Simulation summary

Q: What does PBEsol ΔSCF on r2SCAN+rVV10 geometries give for an N atom (in C12H30N4W; bonded to C and W, and to Hf of the surface) of reacted W(NtBu)2(NMe2)2 (turned into C12H31N4OW (with OH from the slab, on Hf and O)) on OH-terminated m-HfO<sub>2</sub>(-111) (terminal OH: 2.3 nm⁻², bridging OH: 2.3 nm⁻²) (surface coverage 0.57 nm⁻²) (remark: not checked against measurements; other products may be lower)?
A: The core-level N 1s binding-energy shift (relative to N bonded to C and W in gaseous W(NtBu)2(NMe2)2) is -0.31 eV.

Q: What does PBEsol ΔSCF on HSE06 geometries give for an N atom (bonded to 4 Ga at 1.95 to 2.00 Å; 3.1 Å from the defect's centre; 6.2 Å into the GaN from the interface at the N face (000-1) of GaN) at an N vacancy (charge 0; spin moment 1 μB; 6.2 Å into the GaN from the interface at the N face (000-1) of GaN) in a stack of Al<sub>0.25</sub>Ga<sub>0.75</sub>N grown pseudomorphically on GaN(0001) (remark: atoms' shifts narrowly missed their lab check; one small model of the interface; the alloy is an ordered stand-in; the mean of any spin-split line)?
A: The N 1s core-level shift (CLS) referenced to the same atom in the defect-free cell is 0.00 eV.

Task: estimate the HSE06 ΔSCF on r2SCAN+rVV10 geometries result for an N atom (in C6H16HfN2O; bonded to 2 C and Hf; N-C 1.44 to 1.45 Å, N-Hf 2.16 Å) of the adsorbed product of the step O-Hf(NEtMe)3* + O → O-HfO(NEtMe)2* + NEtMe (earlier: Hf(NEtMe)4 binds at O-H and loses NEtMe as HNEtMe) on α-cristobalite SiO2(101) with 4.9 single silanols per nm² (coverage 0.61 per nm²) (remark: not checked against measurements; the product may have lower forms; less sure, as electrons probably drifted into a level that the hole pulls down; about the mean of a spin-split line).
Answer: binding-energy offset of the N 1s photoemission line from that of N bonded to one Hf and 2 C in Hf(NMeEt)4 gas 0.87 eV

Task: estimate the r2SCAN ΔSCF result for a defect pair of an O-for-N substitution and an Y-for-Al substitution (O<sub>N</sub>–Y<sub>Al</sub>) in w-aluminum nitride (charge +1, atom: N with 3 Al at 1.87 to 1.88 Å and 1 Y at 2.19 Å, 2.2 Å from the defect) (remark: such values missed their lab check).
Answer: ΔBE(N 1s) vs. defect-free bulk 0.07 eV, N 1s initial-state CLS vs. defect-free bulk 0.21 eV and screening contribution to the N 1s binding-energy shift with respect to the pristine crystal -0.14 eV